Calculations on Au6Mg5Cu3 in Amm2 with PET-MAD-S 1.6 (machine-learned potential) yield a volume of 17 Å³/atom.
Calculations on a neutral Au-on-Zn antisite (Au(Zn)) in tetragonal Sr2Au3ZnGa4 in P-4m2 (40-atom cell) with r2SCAN yield a mean outward shift of the defect site's first shell of neighbours of 0.011 Å and a largest shift of a host atom of 0.049 Å.
With HSE06, we obtain for the (100) surface of Zr2N2O in I4/mmm (6.0 Å film) a surface energy of 1.1 J/m2.
With LDA, we obtain for the (001) surface of ScAsSe in Pnma (4.5 Å film) (remark: doubtful: it includes the strain energy of another functional's geometry) a surface energy of 0.6 J/m2.
Calculations on a substitutional Se impurity at the S site (Se(S)) (site 2 of 6) in trigonal MgCd5S6 in P3m1 (1 in 18) with LDA yield a calculated widest gap near the Fermi level of 0.956 eV and a calculated gap between filled and empty levels of 0.956 eV.
Calculations on monoclinic V2SnPtS7Te in Cm with r2SCAN yield a volume of 21 Å³/atom.
Calculations on a substitutional Te impurity at the Sb site (Te(Sb)) (next to 3 Al and 1 Ga) in triclinic Ga6AlAs5Sb2 in P1 (1 in 6) with PBEsol (remark: doubtful) yield a substitution energy of -0.1 eV.
With r2SCAN, we obtain for the orthorhombic SrMgAu (001) surface in Pnma (17.8 Å film) a work function of 2.5 eV.
Calculations on the tetragonal Pd2AuGa2 (100) surface in P4/mbm (10.7 Å film) with mTASK (remark: doubtful) yield a density of states within about 0.2 eV of the Fermi level of 0.402 states/eV per atom.
With HSE06, we obtain for tetragonal Sn3Pb5S2Se4Te2 in I4/mmm (remark: doubtful: it includes the strain energy of another functional's geometry) a formation energy of -0.4 eV/atom.
With PET-MAD-S 1.6 (machine-learned potential), we obtain for the tetragonal Ag4Cu (100) surface in P4/nmm (7.1 Å film) a surface energy of 1.2 J/m2.
With vdW-DF3-opt2, we obtain for the monoclinic ZrTiTe3 (010) surface in P21/m (7.6 Å film) (remark: doubtful: it includes the strain energy of another functional's geometry) a surface energy of 0.8 J/m2.